We ran strained cells' stresses (r²SCAN+rVV10) on In2S2Te3 in C2/m, monoclinic (temperature: 300, bands: hse06, carriers: electrons, doping: 19) and found that its longitudinal elastic constant c_l (input to AMSET) is 34 GPa.
When beryllium dihydride (BeH2) in P42/mnm, tetragonal (temperature: 300, bands: hse06, carriers: electrons, doping: 19) is calculated with strained cells' stresses (r²SCAN), the longitudinal elastic constant c_l (input to AMSET) is 180 GPa.